First-principles data

compound	symmetry	case	theory	calculated maximum bandgap in the neighbourhood of the Fermi energy [eV]	calculated HOMO-LUMO energy gap ΔE_HL [eV]	net magnetic moment of the simulation cell (spin only) [μB]
K2HTiF7	P21/m, no. 11	sulfur substitutional on fluorine (site 2 of 5), sublattice concentration 1/28	DD-r²SCANH	5.857	5.857	1